Simulation summary

Within r2SCAN+rVV10 on rev-vdW-DF2 geometries, an ordered monolayer of the thiol C18H38S (R-SH → RS* + H*, R = octadecyl, H* on a surface anion) on alpha-phase Al2O3 with a clean exposed (0001) plane (2-molecule cell, 3.41 molecules/nm²) (remark: not checked against measurements) is found to have a ΔE_rxn per molecule (vs uncoated surface + gas, negative if favourable) of -2.97 eV.
An ordered monolayer of the phosphonic acid C7H9O3P (R-PO(OH)2 → RPO3H* + ½ H2, R = benzyl) on bare W(110) (3.54 molecules per nm², 1 per cell) was studied in r2SCAN+rVV10 on rev-vdW-DF2 geometries (remark: not checked against measurements), where its ΔE_rxn per molecule (vs uncoated surface + gas, negative if favourable) equals -3.32 eV and its substrate work function before coating equals 5.02 eV.
An ordered monolayer of the thiol C8H18S (R-SH → RS* + ½ H2, R = octyl) on bare Ni(111) (4.81 molecules per nm², 1 per cell) was studied in rev-vdW-DF2 (remark: not checked against measurements), where its ΔE_rxn per molecule (vs uncoated surface + gas, negative if favourable) equals -2.24 eV, its area-normalised energy of reaction between the uncoated substrate and the vapour (negative when exothermic) equals -10.8 eV/nm² and its substrate work function before coating equals 5.36 eV.
An ordered monolayer of the alkyne C20H38 (R-C≡CH → RCC* + ½ H2, R = octadecyl) on clean NiAl(110) surface (1-molecule cell, 4.33 molecules/nm²) was studied in rev-vdW-DF2 (remark: not checked against measurements), where its ΔE_rxn per molecule (vs uncoated surface + gas, negative if favourable) equals -2.74 eV, its area-normalised energy of reaction between the uncoated substrate and the vapour (negative when exothermic) equals -11.8 eV/nm² and its substrate work function before coating equals 4.97 eV.
Within r2SCAN+rVV10 on rev-vdW-DF2 geometries, an ordered monolayer of the sulfonic acid C4H10O3S (R-SO3H → RSO3* + H*, R = butyl, H* on a surface anion) on clean MgO(100) surface (2-molecule cell, 4.55 molecules/nm²) (remark: not checked against measurements) is found to have a ΔE_rxn per molecule (vs uncoated surface + gas, negative if favourable) of -2.47 eV.
An ordered monolayer of the amine C12H27N (R-NH2 → RNH2*, R = dodecyl) on bare CoSi2(111), ending in a Si-Co-Si trilayer (2-molecule cell, 3.28 molecules/nm²) was studied in rev-vdW-DF2 (remark: not checked against measurements), where its ΔE_rxn per molecule (vs uncoated surface + gas, negative if favourable) equals -1.77 eV, its area-normalised energy of reaction between the uncoated substrate and the vapour (negative when exothermic) equals -5.8 eV/nm² and its substrate work function before coating equals 5.32 eV.
An ordered monolayer of the carboxylic acid C9H18O2 (R-COOH → RCOO* + ½ H2, R = octyl) on clean RuAl(110) surface (2-molecule cell, 3.19 molecules/nm²) was studied in BEEF-vdW on rev-vdW-DF2 geometries (remark: not checked against measurements; r2SCAN+rVV10's magnetism here may be an artefact), where its ΔE_rxn per molecule (vs uncoated surface + gas, negative if favourable) equals -1.57 eV and its substrate work function before coating equals 4.91 eV.
An ordered monolayer of the carboxylic acid C19H38O2 (R-COOH → RCOO* + H*, R = octadecyl, H* on a surface anion) on clean rutile SnO2(110) (1-molecule cell, 2.33 molecules/nm²) was studied in BEEF-vdW on rev-vdW-DF2 geometries (remark: not checked against measurements; sensitive to the slab's thickness), where its ΔE_rxn per molecule (vs uncoated surface + gas, negative if favourable) equals -3.39 eV.
An ordered monolayer of the phosphonic acid C6H7O3P (R-PO(OH)2 → RPO3H* + ½ H2, R = phenyl) on unmodified copper (110) (2-molecule cell, 4.46 molecules/nm²) was studied in rev-vdW-DF2 (remark: not checked against measurements; a thicker slab binds a little more weakly; a proton has passed between the heads, so the equation gives their average form), where its ΔE_rxn per molecule (vs uncoated surface + gas, negative if favourable) equals -2.14 eV and its area-normalised energy of reaction between the uncoated substrate and the vapour (negative when exothermic) equals -9.6 eV/nm².
Within optB88-vdW on rev-vdW-DF2 geometries, an ordered monolayer of the sulfonic acid C12H26O3S (R-SO3H → RSO3* + ½ H2, R = dodecyl) on unmodified tantalum (110) (2-molecule cell, 5.21 molecules/nm²) (remark: not checked against measurements) is found to have a ΔE_rxn per molecule (vs uncoated surface + gas, negative if favourable) of -3.87 eV.
An ordered monolayer of the carboxylic acid C8H8O2 (R-COOH → RCOO* + ½ H2, R = benzyl) on unmodified ruthenium (0001) (1-molecule cell, 3.17 molecules/nm²) was studied in BEEF-vdW on rev-vdW-DF2 geometries (remark: not checked against measurements), where its ΔE_rxn per molecule (vs uncoated surface + gas, negative if favourable) equals -1.30 eV and its substrate work function before coating equals 5.23 eV.
An ordered monolayer of the carboxylic acid C3H6O2 (R-COOH → RCOO* + H*, R = ethyl, H* on a surface anion) on clean AlN(10-10) surface (2-molecule cell, 4.32 molecules/nm²) was studied in optB88-vdW on rev-vdW-DF2 geometries (remark: not checked against measurements), where its ΔE_rxn per molecule (vs uncoated surface + gas, negative if favourable) equals -4.33 eV.
Within rev-vdW-DF2, an ordered monolayer of the alcohol C4H10O (R-OH → RO* + ½ H2, R = butyl) on unmodified platinum (111) (1-molecule cell, 5 molecules/nm²) (remark: not checked against measurements) is found to have a ΔE_rxn per molecule (vs uncoated surface + gas, negative if favourable) of 0.09 eV, an area-normalised energy of reaction between the uncoated substrate and the vapour (negative when exothermic) of 0.4 eV/nm² and a substrate work function before coating of 5.99 eV.
An ordered monolayer of the thiol C8H18S (R-SH → RS* + ½ H2, R = octyl) on clean ZrN(100) surface (1-molecule cell, 4.77 molecules/nm²) was studied in rev-vdW-DF2 (remark: not checked against measurements), where its ΔE_rxn per molecule (vs uncoated surface + gas, negative if favourable) equals -2.46 eV, its area-normalised energy of reaction between the uncoated substrate and the vapour (negative when exothermic) equals -11.8 eV/nm² and its substrate work function before coating equals 2.73 eV.
An ordered monolayer of the phosphonic acid C10H6F17O3P (R-PO(OH)2 → RPO3H* + ½ H2, R = 1H,1H,2H,2H-perfluorodecyl) on bare (0001) surface of θ-TaN ending in an Ta layer (2-molecule cell, 3.84 molecules/nm²) was studied in BEEF-vdW on rev-vdW-DF2 geometries (remark: not checked against measurements; the uncoated surface has a lower, rebuilt form; a head's P has sunk onto the metal, so it's no plain phosphonate; a packing that reacted further is lower, so the layer may not last; a proton has passed between the heads, so the equation gives their average form), where its ΔE_rxn per molecule (vs uncoated surface + gas, negative if favourable) equals -3.56 eV.
An ordered monolayer of the carboxylic acid C13H26O2 (R-COOH → RCOO* + H*, R = dodecyl, H* on a surface anion) on bare tetragonal SrTiO3(001), SrO-ended (1-molecule cell, 3.3 molecules/nm²) was studied in r2SCAN+rVV10 on rev-vdW-DF2 geometries (remark: not checked against measurements), where its ΔE_rxn per molecule (vs uncoated surface + gas, negative if favourable) equals -3.38 eV.
An ordered monolayer of the amine C8H19N (R-NH2 → RNH2*, R = octyl) on unmodified iridium (111) (2-molecule cell, 4.49 molecules/nm²) was studied in BEEF-vdW on rev-vdW-DF2 geometries (remark: not checked against measurements; a thicker slab probably binds a little more strongly), where its ΔE_rxn per molecule (vs uncoated surface + gas, negative if favourable) equals -1.12 eV.
Within optB88-vdW on rev-vdW-DF2 geometries, an ordered monolayer of the phosphonic acid C12H11O3P (R-PO(OH)2 → RPO3H* + ½ H2, R = biphenyl-4-yl) on unmodified gold (111) (1-molecule cell, 3.43 molecules/nm²) (remark: not checked against measurements; without the herringbone reconstruction) is found to have a ΔE_rxn per molecule (vs uncoated surface + gas, negative if favourable) of -1.30 eV.
Within optB88-vdW on rev-vdW-DF2 geometries, an ordered monolayer of the phosphonic acid C10H6F17O3P (R-PO(OH)2 → RPO3H* + H*, R = 1H,1H,2H,2H-perfluorodecyl, H* on a surface anion) on clean rutile TiO2(110) (2-molecule cell, 2.09 molecules/nm²) (remark: not checked against measurements; sensitive to the slab's thickness) is found to have a ΔE_rxn per molecule (vs uncoated surface + gas, negative if favourable) of -3.86 eV.
An ordered monolayer of the amine C8H19N (R-NH2 → RNH2*, R = octyl) on unmodified niobium (110) (2-molecule cell, 3.72 molecules/nm²) was studied in optB88-vdW on rev-vdW-DF2 geometries (remark: not checked against measurements), where its ΔE_rxn per molecule (vs uncoated surface + gas, negative if favourable) equals -1.83 eV.
An ordered monolayer of the phosphonic acid C11H23O3P (R-PO(OH)2 → RPO3H* + ½ H2, R = undec-10-enyl) on bare Ag(111) (3.97 molecules per nm², 2 per cell) was studied in rev-vdW-DF2 (remark: not checked against measurements), where its ΔE_rxn per molecule (vs uncoated surface + gas, negative if favourable) equals -1.93 eV, its area-normalised energy of reaction between the uncoated substrate and the vapour (negative when exothermic) equals -7.6 eV/nm² and its substrate work function before coating equals 4.80 eV.
Within rev-vdW-DF2, an ordered monolayer of the phosphonic acid C6H7O3P (R-PO(OH)2 → RPO3H* + ½ H2, R = phenyl) on unmodified rhodium (111) (2-molecule cell, 4.6 molecules/nm²) (remark: not checked against measurements) is found to have a ΔE_rxn per molecule (vs uncoated surface + gas, negative if favourable) of -1.75 eV, an area-normalised energy of reaction between the uncoated substrate and the vapour (negative when exothermic) of -8.0 eV/nm² and a substrate work function before coating of 5.46 eV.
Within optB88-vdW on rev-vdW-DF2 geometries, an ordered monolayer of the thiol C12H23F3S (R-SH → RS* + ½ H2, R = 12,12,12-trifluorododecyl) on unmodified aluminum (111) (2-molecule cell, 4.15 molecules/nm²) (remark: not checked against measurements; a thicker slab binds a little more weakly) is found to have a ΔE_rxn per molecule (vs uncoated surface + gas, negative if favourable) of -2.64 eV.
Within BEEF-vdW on rev-vdW-DF2 geometries, an ordered monolayer of the phosphonic acid C10H6F17O3P (R-PO(OH)2 → RPO3H* + H*, R = 1H,1H,2H,2H-perfluorodecyl, H* on a surface anion) on adsorbate-free β-phase Ga2O3(010) (1-molecule cell, 1.46 molecules/nm²) (remark: not checked against measurements; the uncoated surface has a lower, rebuilt form; protons moved, so the layer isn't quite the equation's product) is found to have a ΔE_rxn per molecule (vs uncoated surface + gas, negative if favourable) of -4.50 eV.